{"compound": "amorphous Al2O3 film surface with an areal OH density of 7.2/nm²", "system": "reaction C3H9OSi* + H* → C3H10OSi at a full inhibitor layer of chlorotrimethylsilane (bound by SiMe3Cl + H* → SiC3H9* + HCl; 2.7 per nm²), 1.11 nm² cell", "method": "transition-state theory on optB88-vdW//r2SCAN+rVV10", "remark": "r2SCAN+rVV10 missed its lab check on layers' densities and losses; one patch of a glass that a learned potential made; the slab has a lower form", "E_a(forward, 250 °C) in the Arrhenius rate law [eV]": 0.29, "log10 k_fwd (k_fwd in s⁻¹) at 250 °C": 10.0, "log10 of the reverse rate constant in s⁻¹ at 250 °C": 12.1, "E_a for desorption of the gaseous product (Arrhenius, 250 °C) [eV]": 1.03, "common logarithm of k_des in s⁻¹ for the volatile product at 250 °C": 8.8}
{"compound": "clean (0001) facet of Ru", "system": "reaction C3H7O* → C3H6O + H* at a full inhibitor layer of isopropanol (bound by iPrOH → C3H7O* + ½ H2; 3.8 per nm²), 1.57 nm² cell", "method": "transition-state theory on rev-vdW-DF2//r2SCAN+rVV10", "remark": "r2SCAN+rVV10 missed its lab check on layers' densities and losses; a higher saddle may lie on the way", "E_a(forward, 250 °C) in the Arrhenius rate law [eV]": 0.73, "log10 k_fwd (k_fwd in s⁻¹) at 250 °C": 6.3, "log10 of the reverse rate constant in s⁻¹ at 250 °C": 5.5}
{"compound": "amorphous HfO2 with 6.7 OH per nm²", "system": "reaction C4H12NOSi* + H* → C4H13NOSi at a full inhibitor layer of bis(dimethylamino)dimethylsilane (bound by SiMe2(NMe2)2 + H* → SiC4H12N* + C2H7N; 1.7 per nm²), 1.19 nm² cell", "method": "transition-state theory on HSE06-D3(BJ)//r2SCAN+rVV10", "remark": "r2SCAN+rVV10 missed its lab check on layers' densities and losses; one patch of a glass that a learned potential made", "E_a(forward, 250 °C) in the Arrhenius rate law [eV]": 0.98, "log10 k_fwd (k_fwd in s⁻¹) at 250 °C": 1.9, "log10 of the reverse rate constant in s⁻¹ at 250 °C": 12.8, "E_a for desorption of the gaseous product (Arrhenius, 250 °C) [eV]": 1.57, "common logarithm of k_des in s⁻¹ for the volatile product at 250 °C": 5.1}
{"compound": "amorphous Ta2O5 film surface with an areal OH density of 4.7/nm²", "system": "reaction C4H9S* → C4H8 + S* + H* at a full inhibitor layer of butanethiol (bound by BuSH + OH* → C4H9S* + H2O; 3.1 per nm²), 1.27 nm² cell", "method": "transition-state theory on r2SCAN+rVV10", "remark": "this method missed its lab check on layers' densities and losses; one patch of a glass that a learned potential made; the slab has a lower form", "E_a(forward, 250 °C) in the Arrhenius rate law [eV]": 1.80, "log10 A_fwd (pre-exponential in s⁻¹, T = 250 °C)": 13.1, "log10 k_fwd (k_fwd in s⁻¹) at 250 °C": -4.2, "log10 of the reverse rate constant in s⁻¹ at 250 °C": 8.0, "E_a for desorption of the gaseous product (Arrhenius, 250 °C) [eV]": 0.41, "base-10 logarithm of the Arrhenius A factor for release of the gaseous product from the surface, in s⁻¹, at 250 °C": 16.3}
{"compound": "bare Cu(111)", "system": "reaction CH3O3S* → CH3O2S* + O* at a full inhibitor layer of methanesulfonic acid (bound by MeSO3H → CH3SO3* + ½ H2; 5.4 per nm²), 1.48 nm² cell", "method": "transition-state theory on rev-vdW-DF2//r2SCAN+rVV10", "remark": "r2SCAN+rVV10 missed its lab check on layers' densities and losses; other bonds change too; the initial surface has a lower form", "E_a(forward, 250 °C) in the Arrhenius rate law [eV]": 1.43, "log10 k_fwd (k_fwd in s⁻¹) at 250 °C": -0.4, "log10 of forward reaction events per site per second at 250 °C, disregarding the reverse reaction": -0.4}
{"compound": "hydroxylated monoclinic ZrO2(-111), with 4.5 bridging OH per nm²", "system": "reaction C4H9O2* + H* → C4H10O2 at a full inhibitor layer of butanal (bound by butanal + H* → C4H9O*; 3.0 per nm²), 1.33 nm² cell", "method": "transition-state theory on rev-vdW-DF2//r2SCAN+rVV10", "remark": "r2SCAN+rVV10 missed its lab check on layers' densities and losses; the reference surface relaxed to a lower form", "E_a(forward, 250 °C) in the Arrhenius rate law [eV]": 0.75, "log10 k_fwd (k_fwd in s⁻¹) at 250 °C": 5.1, "log10 of the reverse rate constant in s⁻¹ at 250 °C": 11.3, "E_a for desorption of the gaseous product (Arrhenius, 250 °C) [eV]": 1.52, "common logarithm of k_des in s⁻¹ for the volatile product at 250 °C": 4.0}
{"compound": "amorphous SiO2 film surface with an areal OH density of 4.1/nm²", "system": "reaction C3H9OSi* + H* → C3H10OSi at a full inhibitor layer of hexamethyldisilazane (bound by SiMe3(NHSiMe3) + H* → SiC3H9* + SiC3H11N; 2.8 per nm²), 1.45 nm² cell", "method": "transition-state theory on r2SCAN+rVV10", "remark": "this method missed its lab check on layers' densities and losses; a lower path may exist; an unconfirmed saddle; one patch of a glass that a learned potential made; the slab has a lower form; with estimated vibrations", "E_a(forward, 250 °C) in the Arrhenius rate law [eV]": 1.53, "log10 A_fwd (pre-exponential in s⁻¹, T = 250 °C)": 13.5, "log10 k_fwd (k_fwd in s⁻¹) at 250 °C": -1.3, "log10 of the reverse rate constant in s⁻¹ at 250 °C": 11.4}
{"compound": "Cu2O(100) with 5.6 bridging OH per nm² (a model of copper's native oxide)", "system": "reaction C2H5O* → C2H4 + OH* at a full inhibitor layer of ethanol (bound by EtOH + OH* → C2H5O* + H2O; 5.6 per nm²), 1.43 nm² cell", "method": "transition-state theory on HSE06-D3(BJ)//r2SCAN+rVV10", "remark": "r2SCAN+rVV10 missed its lab check on layers' densities and losses", "E_a(forward, 250 °C) in the Arrhenius rate law [eV]": 2.95, "log10 k_fwd (k_fwd in s⁻¹) at 250 °C": -14.9, "log10 of the reverse rate constant in s⁻¹ at 250 °C": -11.0, "E_a for desorption of the gaseous product (Arrhenius, 250 °C) [eV]": 0.20, "common logarithm of k_des in s⁻¹ for the volatile product at 250 °C": 13.0}